We ran HSE06 hybrid DFT on Mn_Ga–Li_Ga in hexagonal gallium mononitride (charge 0, spin 1, about Cs symmetry, nucleus: Mn with 4 N at 1.71 to 1.84 Å, part of the defect and with the most spin) (remark: transition-metal guests' couplings missed their lab check; the orbital term is left out, and may be large) and found that its A_iso(⁵⁵Mn) is -77.2 MHz and its axial hyperfine constant b(⁵⁵Mn) (A∥ = A_iso + 2b) is -25.7 MHz.